La2Cu2In (P4/mbm), (110) face, a half layer of In termination above La / DFT (r2SCAN) / surface energy γ 1.13 J/m^2
BaZn2 (C2/c), (20-1) face, Zn termination above Ba / DFT (r2SCAN) / surface energy γ 0.64 J/m^2
CrCoSi (Pnma), (001) face, Cr termination above Si / DFT (r2SCAN) / surface energy γ 2.64 J/m^2
Na2Si2O5 (P21/c), (110) surface, ending in O over Na2O3 / DFT (r2SCAN) / surface energy γ 1.16 J/m^2